Calculated properties

Calculations on hydrogen interstitial close to the amorphous La2O3/amorphous SiO2 interface (inside the amorphous La2O3 film, 2.8 Å off interface 1, +1 state bonded to 1 lanthanum and 1 oxygen, -1 state bonded to 4 lanthanum) with HSE06 (remark: one site in one model; a metastable level; the H stays a proton, with its electrons on the stack's own atoms; not converged with the cell's size; its depth differs with its charge; this method missed its lab check; includes rebonding) yield a vertical level above valence band of amorphous La2O3 (charge 0 to -1) of 4.89 eV, a relaxation energy after the vertical transition (charge 0 to -1) of 2.54 eV, a vertical level above valence band of amorphous La2O3 (charge -1 to 0) of 0.01 eV, a relaxation energy after the vertical transition (charge -1 to 0) of 2.33 eV and a mass-weighted displacement ΔQ between the charge states (0/-1) of 12.9 amu^½ Å.